First-principles data

detailed balance with unit sticking on optB88-vdW//rev-vdW-DF2 run on atomic I adsorbed on Pt(111) (remark: the same calculation in rev-vdW-DF2 missed its lab check on binding energies) finished: log10(k_des/s⁻¹) at 200 °C = -16.0, log10(k_des/s⁻¹) at 300 °C = -10.7, log10(k_des/s⁻¹) at 400 °C = -7.0
HSE06 run on MgZn7Se8 (space group F-43m), K on Mg's site, an ordered alloy finished: distance between K and its nearest neighbor Se in the +1 charge state = 2.89 Å, K off-site displacement, q = +1 = 1.16 Å, distance between K and its nearest neighbor Se in the 0 charge state = 2.81 Å, K off-site displacement, q = 0 = 0.83 Å, distance between K and its nearest neighbor Se in the -1 charge state = 2.84 Å, K off-site displacement, q = -1 = 0.26 Å